DFT results

[hybrid DFT (HSE06)] strontium gold arsenide SrAuAs (space group P-6m2), neutral antisite Au on the As sublattice, 24-atom supercell, referenced to the pure elements (remark: doubtful: it includes the strain energy of another functional's geometry): defect formation enthalpy ΔHf = 1.31 eV
[WC] lanthanum palladium titanium germanide La2Pd3TiGe4 (space group P-4m2), neutral Pd vacancy (4-fold site), 30-atom supercell, referenced to the pure elements (remark: doubtful: it includes the strain energy of another functional's geometry): defect formation enthalpy ΔHf = 2.81 eV
[rev-vdW-DF2] Y3RuAl3Sn2 intermetallic (space group P31m), neutral Sn vacancy, 27-atom supercell, referenced to the pure elements (remark: doubtful: it includes the strain energy of another functional's geometry): defect formation enthalpy ΔHf = 2.25 eV
[DFT (PBEsol)] Sn2Si6C5Ge3 (space group Pm), neutral Si vacancy (site 6 of 6), 32-atom cell, from the pure elements: defect formation enthalpy ΔHf = 0.09 eV